step HBr* → Br* + H* on HfSi(210) (Si termination, axes b < c < a)
functional: rev-vdW-DF2
remark: the saddle is mainly another motion than the bond's breaking
Br-H distance in the transition state (breaking bond): 1.46 Å
magnitude of the transition state's imaginary frequency (rigid slab): 243 cm-1
net Bader charge on the adsorbate in the transition state: -0.03 e
zero-point correction to the forward barrier: -0.03 eV